compound & symmetry & case & measured & method & remark & result \\
\hline
intermetallic LaAuInGa$_2$ & Imm2 & - & - & vdW-DF & - & density of states within about 0.4 eV of the Fermi energy 0.331 states/eV per atom \\
intermetallic AgAuAl$_2$ & Pm & 3 + 3 superlattice & - & DFT (LDA) & doubtful: it includes the strain energy of another functional's geometry & ΔE$_f$ -0.27 eV atom⁻¹ \\
Ag2Au2SnGeO4 & P-1 & 2 + 2 superlattice & - & DFT-r2SCAN & - & crystallographic density D$_x$ 8.643 g cm⁻³; average nearest-neighbor distance ⟨d$_{NN}$⟩ 2.036 Å; lattice parameter along the a axis 6.068 Å; lattice constant b 6.122 Å; lattice constant c 9.041 Å; average bond length from Ge to its 2 closest atoms 1.902 Å \\
Rb2AgCuTe2 & P-6m2 & - & - & DFT-HSE06 & - & theoretical bandgap 1.25 eV \\
L10 NiCo & - & 1 + 1 superlattice & Co0.5Ni0.5 (alloy, Fm-3m): saturation moment per atom 1.14 μB & LDA (VWN) & - & total magnetic moment per atom 1.12 μB/atom \\
nickel palladium platinum silicide Ni$_2$PdPtSi$_2$ & P4mm & 1 + 1 superlattice & - & LAK & - & density of states within about 0.4 eV of the Fermi energy 0.188 states/eV per atom \\
ordered Ta$_{1.5}$Nb$_{1.5}$Te & R$\bar{3}$ & 2 + 2 superlattice & - & DFT-HSE06 & - & ΔE$_f$ -0.18 eV atom⁻¹ \\
intermetallic TaNbZn$_4$Tl$_2$ & P4/mmm & 1 + 1 superlattice & - & DFT-HSE06 & - & theoretical bandgap 0.00 eV \\
ordered GeAs$_{0.5}$P$_{0.5}$ & Amm2 & 3 + 3 superlattice & - & SOGGA & - & mean atomic volume 18.3 Å³ per atom \\
Ti$_4$Cd$_2$SiC & P2/m & 1 + 1 superlattice & - & WC & - & density of states within about 0.4 eV of the Fermi energy 0.658 states/eV per atom \\
NiSi & Pmmn & - & NiSi (Pnma): band gap 0 eV (metallic, no gap) & MVS & - & theoretical bandgap 0.00 eV \\
DyH3 & P63/mmc & - & - & MACE-MPA-0 (machine-learned potential) & - & shear modulus (VRH average) 67.40 GPa; modulus of elasticity (Hill average) 163.9 GPa; single-crystal elastic constant C11 230.8 GPa; single-crystal elastic constant C12 68.05 GPa; single-crystal elastic constant C13 20.87 GPa; single-crystal elastic constant C33 196.0 GPa \\